PET-OMat-S (machine-learned potential) gives PtFeCo6 (space group Fm-3m) an E_form of 0.0 eV atom⁻¹.
HSE06 predicts that an ultrathin sheet of GeAsSe (space group Pnna) (1 layer) has a CBM depth below vacuum of 3.5 eV.
r2SCAN predicts that Ca substituting for K in KLaTi2O6 (space group P4/mmm) (1 in 4) has a lattice parameter a of 3.905 Å, a unit-cell edge length c of 7.829 Å, an average of the 12 shortest interatomic distances from the doping site of 2.764 Å and a change in cell volume per atom of -0.183 %.
HSE06 gives MgAl2Se4 (space group Fd-3m) a theoretical band-gap energy of 2.6 eV.
HSE06 predicts that KLaFeTaO6 (space group P4mm) (remark: not the ground state) has a largest atomic spin magnetic moment of 4.026 Bohr magnetons.
PBEsol gives Cd6SeS5 (space group Cm) a bulk modulus B0 of 60 GPa.
HSE06@PBE predicts that the (11-20) surface of Li2TaNbO6 (space group R-3) (5.2 Å film) (remark: doubtful: the cells may differ in a second way, such as a distortion that only some of them made, so their differences needn't come from the stated change) has a CBM depth below vacuum of 2.3 eV.
LDA predicts that a neutral Sb vacancy in In4Sb3As (space group P-43m) (32-atom cell, from the pure elements) (remark: doubtful: it includes the strain energy of another functional's geometry) has an E_f of 3.0 eV.
PBEsol predicts that a (0001)-oriented surface of D019 Fe3Ge (4.2 Å film) has a surface energy σ of 1.9 J/m².
rev-vdW-DF2 predicts that GeSb2Se4 (space group R3m) (remark: doubtful: the gap is so narrow that the bands may be inverted) has an electron band mass of 0.16 mₑ.
MACE-MPA-0 (machine-learned potential) predicts that the (11-20) surface of ScAlN2 (space group P3m1) (6.7 Å film) has a surface energy σ of 1.4 J/m².
PBEsol gives a Se substitutional on As (SeAs) (next to 3 Ga and 1 In) in In3Ga2As2Sb3 (space group Cm) (1 in 6) (remark: doubtful) a ΔE_sub of -0.2 eV.